When the (110) surface of IrNiCu2 (space group P4mm) (7.4 Å film) is calculated with MGGAC, the work function is 4.96 eV.

We ran mBEEF on the (100) surface of Pd4Ge (space group Cmmm) (6.0 Å film) and found that its work function is 4.83 eV.

When the (010) surface of CrFe2Rh3 (space group Cmmm) (16.8 Å film) is calculated with PBEsol (remark: doubtful), the work function is 4.83 eV.

We ran HSE06 on a (101̄1) thin film of Ba₂Sr₇ (about 10 Å thick ({811} on the underlying cubic axes), with Y for the outermost Sr) and found that its work function is 2.60 eV.